At the DFT-r2SCAN level, tetragonal TiCo₂Ga₅ (space group I4/mmm, #139) shows a Curie temp. of 22 K, a magnetic transition temperature from mean-field theory (MFT) of 24 K, a θCW of 24 K, a spin wave (SW) bandwidth WSW of 82 meV, a spin stiffness D of 414 meV Å² and an exchange stiffness of 1.1 pJ/m.
At the DD-RSH-CAM level, a Cr substitutional on Cu in monoclinic Cu₂Ga₂SeS₃ (space group C2, #5) shows a (0/+1) charge transition level above the VBM of 1.52 eV and a (0/+1) charge transition level below the CBM of 1.00 eV.
According to DFT-r2SCAN, monoclinic Nb₂Mn₃Ir (space group C2, #5) has an average volume per atom of 15.0 A^3/atom.
At the DFT-r2SCAN level, the 197Au Mössbauer spectrum of LiAuF4 (space group C2/c) shows a quadrupole splitting (QS) at the Au site of -2.39 mm/s, an EFG Vzz (Au) of -22.3 ×10²¹ V/m² and an Au quadrupolar asymmetry parameter ηQ of 0.22.
According to DFT-r2SCAN, MnScInTe3 (space group Pnma) has a Néel temperature TN of 14 K and a magnetic transition temperature from mean-field theory (MFT) of 421 K.
At the DFT-r2SCAN level, Ca2Ni3IrP4 (space group P-4m2) shows an abs(CQ) for Ir of 259 MHz and a frequency of the uppermost Ir NQR line of 129 MHz.
At the r²SCAN + SOC level, hole-type charge carriers in tetragonal CuGa₃As₂Se₂ (space group P4̄m2, #115) (remark: The undoped crystal's own electrons and holes change the coefficient by 10 μV/K or more up to 10¹⁹ per cm³ at 600 K and up to 10²⁰ at 900 K, and the second set's often at heavier doping and lower temperature too. Those values, of which some even have their sign reversed, hang on the gap, and on giving electrons and holes the same relaxation time. r2SCAN usually makes a gap too narrow. HSE06 gives these bands a gap of 0.91 eV) shows a maximum S²σ/τ at room temperature for abs(S) ≥ 100 μV/K of 11 ×10¹⁰ W/(m K² s).
According to r²SCAN with HSE06 band edges, a Fe substitutional on Ga in orthorhombic Ga₂GeO₅ (space group Cmcm, #63) (defect formation energy minimized over growth conditions) (remark: further charges may be stable) has a formation energy ΔEf with the Fermi level at the center of the bandgap of 0.15 eV.
According to r²SCAN+rVV10 with HSE06 band edges, I4₁/amd ZrSiO₄(100) on an I4/mmm Bi₂O₂Te(101) substrate has a conduction-band edge of ZrSiO₄ above that of Bi₂O₂Te of 2.92 eV.
According to r²SCAN + SOC, orthorhombic MnFe (space group Imma, #74) has an orbital magnetic moment of manganese with spins along the a axis of 0.007 μ_B, an orbital magnetic moment of iron with spins along the a axis of 0.045 μ_B, an orbital magnetic moment of manganese with spins along the b axis of 0.004 μ_B and an orbital magnetic moment of iron with spins along the b axis of 0.045 μ_B.
According to DFT-r2SCAN, trigonal PtCuAg (space group P3m1, #156) has an EFG Vzz (Pt) of 4.17 ×10²¹ V/m² and a Pt quadrupolar asymmetry parameter ηQ of 0.00.
At the r²SCAN + SOC level, Tl4GeS4 (space group Cc) shows a Seebeck coefficient S of the undoped material in its most conductive direction at 900 K of 35 uV/K.
At the DFT-r2SCAN level, tetragonal La₂Sc₂Si₂N (space group I4/mmm, #139) shows an abs(CQ) for Sc of 42.0 MHz, a frequency of the uppermost Sc NQR line of 8.98 MHz, an EFG Vzz (Si) of -0.06 ×10²¹ V/m² and an EFG Vzz (N) of 1.78 ×10²¹ V/m².
At the r²SCAN with HSE06 band edges level, Dy on Hf's site in HfTiO4 (space group I41/a) (in the growth that favours it most) shows a formation energy (charge -1, Fermi level at VBM) of 2.35 eV.
According to HSE06 + SOC, trigonal Y₆Ge₃S₁₄ (space group P3, #143) has a Seebeck tensor component Saa at 900 K without doping of -179 uV/K and an intrinsic Seebeck coefficient along the c axis at 900 K of -1165 uV/K.
At the r²SCAN+rVV10 with HSE06 band edges level, Fm3̄m PbSe(100) on a Pnma YCuS₂(100) substrate (remark: this method missed its lab check) shows a conduction-band edge of PbSe above that of YCuS₂ of -1.37 eV.
At the r²SCAN + SOC level, orthorhombic VCrGe (space group Pnma, #62) shows a magnetocrystalline anisotropy constant of 0.10 MJ/m³, a magnetocrystalline anisotropy energy of 0.014 meV per magnetic atom, an anisotropy field of 0.92 T, a magnetic hardness parameter κ of 1.28 and an upper bound on (BH)_max of 16 kJ/m³.
According to DFT-r2SCAN, the 193Ir Mössbauer effect in monoclinic Ni₅Rh₄Ir (space group C2/m, #12) has a quadrupole splitting (QS) at the Ir site of -0.52 mm/s, an EFG Vzz (Ir) of -3.05 ×10²¹ V/m² and an Ir quadrupolar asymmetry parameter ηQ of 0.80.
At the r²SCAN+rVV10 level, Pt3Sn(111) on Mo-ended MoB2(0001) (rhombohedral MoB2 structure) shows a work of adhesion (limited to the metal's work of cohesion) of 2.75 J/m².
At the r²SCAN+U+rVV10 level, monoclinic V₆O₅F₁₉ (space group Cm, #8) shows a hull distance of 15 meV atom⁻¹.
At the r²SCAN with HSE06 band edges level, a Tm substitutional on Nb in triclinic Nb₂MoO₈ (space group P1, #1) (position 1a, x/a = 0.37, y/b = 0.13, z/c = 0.26) (remark: 4f levels left out) shows a (+1/+2) charge transition level above the VBM of 0.50 eV.
At the DFT-r2SCAN level, cubic PdAsS (space group P2₁3, #198) shows a single-axis rms displacement u_rms (Pd, 0 K) of 0.036 Å, a single-axis rms displacement u_rms (As, 0 K) of 0.039 Å and a single-axis rms displacement u_rms (S, 0 K) of 0.049 Å.
According to GW (G0W0@r²SCAN), triclinic La₄Zr₃O₁₂ (space group P1̄, #2) has a calculated band gap of 5.82 eV.
According to DFT-r2SCAN, orthorhombic Zr₄IrC₂ (space group Cmcm, #63) has an EFG Vzz (Ir) of -35.4 ×10²¹ V/m², an Ir quadrupolar asymmetry parameter ηQ of 0.68, an abs(CQ) for Ir of 698 MHz, a frequency of the uppermost Ir NQR line of 375 MHz and a C quadrupolar asymmetry parameter ηQ of 0.32.